DFT results

Q: What does TASK give for V_As defect in the interface region of HfO2 on GaAs(110) (7.1 Å into the GaAs from interface 1, the upper (110) face of GaAs against HfO2, site bonded to 4 Ga) (remark: one site in one model; a metastable level in HSE06; the same calculation in HSE06 missed its lab check)?
A: The energy of the +1/0 transition level relative to the valence-band edge of GaAs is 0.60 eV and the energy of the 0/-1 transition level relative to the valence-band edge of GaAs is 0.56 eV.

Q: What does r²SCAN+rVV10//rev-vdW-DF2 give for RhCl(PF3)2 on NH-precovered Rh(211) (7.9 NH/nm²) (1.78 nm² of surface per periodic cell) (remark: the same calculation in rev-vdW-DF2 missed its lab check on clean surfaces; an adsorbed state may be short-lived; it may split as it lands; the slab's lower magnetic state isn't used)?
A: The E_ads (negative if bound) is -2.61 eV.

Q: What does rev-vdW-DF2 give for the band of the Mo-O stretch of O bonded to Mo and Si (mixed with the Si-O stretch of O bonded to Mo and Si; one mode per cell) at the reacting site before the step O-H* + O-MoO2Cl* → (O)2MoO2* + HCl (earlier: MoO2Cl2 binds at O-H and loses Cl as HCl) on dimerized Si(100)-(2×1) slab with one Si–OH and one Si–H bond per dimer (all Si–OH on the same side of the row) (cell covering 1.2 square nanometres) (remark: not checked against measurements)?
A: The IR intensity per cell from the dynamic dipole normal to the surface is 120 km/mol.

Q: What does r2SCAN give for cleavage on the (111) plane of TaN [Fm-3m] (cut between atomic planes 1.27 Å apart, with Ta outermost on one side and N on the other, reconstructed in a cell of 3.11 × 5.38 Å) (remark: not checked against measurements; in r2SCAN the structure is unstable, or nearly so, even before it's strained; may depend on the slab's thickness; the slab may have begun to change phase, so it may depend on the thickness; the clean faces are a reconstruction, which may need heat to form; the slab has begun to turn into another phase)?
A: The Griffith work of fracture after relaxation (both fracture surfaces together, lowest-energy structure identified by r2SCAN) is 0.459 J/m2.

Q: What does PW6B95-D3(BJ)//ωB97X-D3(BJ) give for the gas-phase abstraction reaction of F atoms with Al(CH3)2Cl to give Al(CH2)(CH3)Cl and HF?
A: The enthalpy of reaction at 298 K is -146.2 kJ mol⁻¹.

Task: estimate the ωB97M-V/SMD//B3LYP-D4 result for the breaking of the Si-Ge bond in a cluster model of SiGe, SiH2(GeH3)-GeH3, on reaction with OH⁻ in the aqueous phase (1 extra explicit H2O, etchant concentration 1 mol/L, stepwise via adduct) (remark: this method missed its lab check; with so few waters the barrier may be far off; ωB97M-V's barriers for Ge and SiGe are far above those from measured etch rates).
Answer: in vacuo electronic energy contribution to the free energy of activation at 25 °C -117.9 kJ mol⁻¹, ΔΔG‡_solv (continuum model, 25 °C) 108.6 kJ mol⁻¹, zero-point component ΔE_ZPE of the Gibbs activation energy at 25 °C 6.6 kJ mol⁻¹, finite-temperature enthalpy correction to the Gibbs free energy barrier (without ZPVE) at 25 °C 0.2 kJ mol⁻¹ and activation entropy term −TΔS‡ at 25 °C 41.2 kJ mol⁻¹

Task: estimate the PBE0-D3(BJ)//ωB97X-D3(BJ) result for the RuCl(CO)3···CH3Cl product complex formed by gas-phase abstraction from RuCl2(CO)3 by CH3 (spin-1/2 state) (remark: not checked against measurements).
Answer: enthalpy minus the summed enthalpies of the isolated reactants, all at 298 K -101.7 kJ mol⁻¹

Task: estimate the HSE06 result for Bi on Al's site in AlSb [F-43m] (remark: a charge may not be stable).
Answer: highest thermodynamically stable charge state 2 e

Q: What does r²SCAN molecular dynamics give for the recoil ejection of HfS from the surface of S-for-O substituted monoclinic HfO2(-111) at 5.3 atoms/nm², from an initially bare slab (collective outward surface-normal recoil of 19.02 eV on HfS with its co-shared ligands, 3 Hf-O, 2 Hf-S and 1 S-Hf substrate bonds, Hf 1.44 Å below the highest atom, 1.31 nm² cell, 0 K, one trajectory, ejecta = kicked atoms and ligands that came along, less those that separated) (remark: may be off, as the trajectory didn't conserve energy well)?
A: The maximum restoring force on the departing fragment is 5.29 eV/Å and the rise of the departing fragment at the greatest force is 0.66 angstrom.

Task: estimate the r²SCAN+rVV10 result for a Si atom (in Cl5H5HfN3Si2; bonded to 2 N, 2 Cl and Si) of the adsorbed product of the step Hf-N-H* + Si2Cl6 → Hf-N-Si(SiCl3)Cl2* + HCl (earlier: HfCl4 binds at N-H and loses Cl as HCl, then NH3 replaces the grafted group's Cl with NH2, releasing HCl (three times); SiCl3 = trichlorosilyl) on β-Si3N4(0001) (6.0 NH2/nm², 6.0 NH/nm²) (adsorbate coverage of 0.67 per nm²) (remark: the product may have lower forms).
Answer: length of the shortest silicon–nitrogen bond 1.70 angstrom, largest bond length d(Si–N) 1.91 angstrom, length of the shortest silicon–chlorine bond 2.09 angstrom, largest bond length d(Si–Cl) 2.35 angstrom, Si–Si bond length 2.37 angstrom and vertical distance above the highest heavy atom of the adsorbate-free surface 3.2 angstrom

Q: What does r2SCAN give for an O atom (bonded to 2 Ga and 1 Zn; 2.91 Å from the defect) at an O vacancy holding two H (charge 0; as two H on metals; the missing O was bonded to 1 Ga and 3 Zn; nearest metals Zn at 1.7 Å, Zn at 2.0 Å, Ga at 2.3 Å, Zn at 2.9 Å and Ga at 3.2 Å) in a-InGaZnO (In:Ga:Zn = 1:3:2) (remark: not checked against measurements; a learned potential made the glass; with the core hole its sign may differ)?
A: The ΔEB(O 1s, initial state) with respect to the pristine-film O average is 0.32 eV and the ΔEB(O 1s, initial state) with respect to the same site in the defect-free cell is 0.10 eV.

Task: estimate the rev-vdW-DF2 result for the elementary step CHCHCHCC* → C2H2* + CHCC* on HfN(100) with mixed Hf/N termination.
Answer: TS bond distance of the cleaving C–C bond 2.08 angstrom, ν‡ (magnitude of the imaginary frequency, fixed slab) 280 cm^-1, net Bader charge of the adsorbate at the transition state -2.48 e and zero-point energy correction to the forward activation energy -0.10 eV

Q: What does RPBE-D3(0) on r²SCAN+rVV10 geometries give for one HCl molecule on free-standing graphene with a 16-atom hole (four rings, fused as in pyrene) whose 10 rim atoms are replaced by O (remark: r2SCAN+rVV10 missed its lab check on the few such cases measured)?
A: The ΔE_ads in the physisorption well (negative when bound) is -0.184 eV.

Task: estimate the transition-state theory on HSE06-D3(BJ)//r²SCAN+rVV10 result for the etch step (*Ge)2GeF2 + HCl(g) → (*Ge)GeClF2 + *GeH (HCl breaking the Ge-Ge back bond; once the site has reacted with 1 F2) on Ge(100)-(2×1), with one F on each dimer atom (1.28 nm² cell) (remark: r2SCAN+rVV10 missed its lab check on barriers).
Answer: log10 of the reaction rate per free site in s⁻¹ from the gas phase at 1 Torr and 25 °C -21.4, log10 of the reaction rate per free site in s⁻¹ from the gas phase at 1 Torr and 250 °C -11.1, log10 of the reaction rate per free site in s⁻¹ from the gas phase at 1 Torr and 600 °C -5.5, log10 of the rate constant in s⁻¹ for reaction from the adsorbed state at 25 °C -15.5, log10 of the rate constant in s⁻¹ for reaction from the adsorbed state at 250 °C -3.4 and log10 of the rate constant in s⁻¹ for reaction from the adsorbed state at 600 °C 3.0

Q: What does ωB97M-V/SMD//B3LYP-D4 give for the second intermediate in the aqueous cleavage of the Si-N bond of Si(CH3)2(NH2)-NHSiH3 (a cluster model of SiCN) by H2F3⁻ (3 further explicit waters, etchant at 1 mol/L, associative path; at this point: adduct)?
A: The Si–N(leaving group) Wiberg bond index is 0.60, the net atomic charge of the silicon centre from intrinsic atomic orbitals is 1.64 e, the q_IAO(leaving N) is -0.97 e and the Wiberg index of the Si–F bond just formed is 0.46.

Q: What does PBEsol on HSE06 geometries give for Zn_Al–Zn_Al in w-AlN (charge -1, spin 1/2, about Cs symmetry, nucleus: Zn with 4 N at 1.97 to 2.10 Å, part of the defect, 2.1 Å from the atom with the most spin)?
A: The ⁶⁷Zn electric quadrupole coupling e²qQ/h is 26.7 MHz and the spin-up minus spin-down electron count in the atom's Voronoi cell is 0.057 electrons.

Task: estimate the r2SCAN result for Y-doped m-HfO2 (P21/c), 6.25 cat% Y, with 1.56% compensating O vacancies (on a (001) polar-phase template at -2% epitaxial strain, in its own energetically favored orientation, one Hf30Y2O63 quasirandom configuration) (remark: not checked against measurements).
Answer: energy relative to the polar orthorhombic Pca2_1 film -37.5 meV per formula unit

Q: What does PBEsol give for the F_i defect in rhombohedral LaAlO3 (in the most stable geometry along its diffusion pathway) (remark: rough, as the host's stress is far from linear; depends on the cell's size; a rival form or path lies close; not checked against measurements)?
A: The Ω_rel for q = +1 with EF at the valence-band maximum is 13.8 Å3 and the relaxation volume of the defect with charge +1, electron chemical potential at the CBM is 12.6 Å3.

Q: What does ωB97M-V//ωB97X-D3(BJ) give for the gas-phase reaction Mo(MeCp)(CO)(NO) + Si(OH)(CH3)(OSiH3)2 → MoH(OSi(CH3)(OSiH3)2)(MeCp)(CO)(NO) (second reactant: a molecular model of a silanol beside a methyl; surface modeled: a low-k organosilicate) (remark: not checked against measurements)?
A: The 298 K activation enthalpy for the singlet channel measured from the separated-reactant asymptote is -33.5 kJ mol⁻¹.

Task: estimate the DD-PBE0 on HSE06 geometries result for Ga_Si–C_i in 4H-SiC (4H, Si(k) site, q = 0, S = 1/2, approx. Cs symmetry).
Answer: total spin population on the C atoms 0.77 electrons, total spin population on the Ga atoms 0.00 electrons and total spin population on the Si atoms 0.23 electrons

Task: estimate the rev-vdW-DF2 result for the band of the antisymmetric deformation of CH3 bonded to Si (6 modes per cell) at the reacting site before the step SiMe3* → SiMe2* + Me* (earlier: SiMe3(NMe2) dissociates at its bond to NMe2) on Ir(111) with no preadsorbed species (cell covering 1.0 square nanometres) (remark: such values missed their lab check in r2SCAN+rVV10).
Answer: intensity-weighted band center in the harmonic approximation 1392 cm^-1

Task: estimate the rev-vdW-DF2 result for a subsurface Cl interstitial in CoSi(100) (Co/Si termination) (Cl: 1.3 at./nm², strongest-binding site 2.15–4.3 Å deep) (remark: this method missed its lab check on pure metals; the clean slab may be magnetic; metastable, as a structure with a displaced host atom lies over 1 eV lower).
Answer: absorption energy of chlorine with respect to gaseous HCl minus half a molecule of H2 (negative values are exothermic) 8.25 eV

Q: What does rev-vdW-DF2 give for an ordered monolayer of the phosphonic acid C11H26NO3P (R-PO(OH)2 → RPO3H* + H*, R = 11-aminoundecyl, H* on a surface anion) on adsorbate-free rutile-type TiO2(110) (3.49 × 10¹⁴ molecules/cm², 2 per cell) (remark: this kind of calculation missed its lab check; sensitive to the slab's thickness; protons moved, so the layer isn't quite the equation's product)?
A: The SAM thickness (uncoated surface's top atom to molecules' top atom, H atoms excluded) is 11.3 angstrom.

Task: estimate the LDA result for cation-codoped polar orthorhombic HfO2 containing Ba (3.12% of cation sites) and Mo (3.12% of cation sites) (relaxed lattice parameters and positions (zero stress), one Hf30BaMoO64 SQS, no configurational averaging) (remark: not checked against measurements).
Answer: average ion-clamped dielectric constant ε∞ 5.34